DFT results

At the HSE06 hybrid DFT level, strontium incorporated on the tantalum sublattice in anosovite-type Ta3N5 (Wyckoff 4c, CN = 6 (N), d_avg = 2.08 Å) (remark: this charge state isn't settled) shows a distance from the Sr atom to its nearest neighbour, N (charge +1) of 2.41 Å, a displacement of the Sr atom from the lattice site (charge +1) of 0.46 Å, a distance from the Sr atom to its nearest neighbour, N (charge 0) of 2.37 Å, a displacement of the Sr atom from the lattice site (charge 0) of 0.39 Å, a distance from the Sr atom to its nearest neighbour, N (charge -3) of 2.24 Å and a displacement of the Sr atom from the lattice site (charge -3) of 0.06 Å.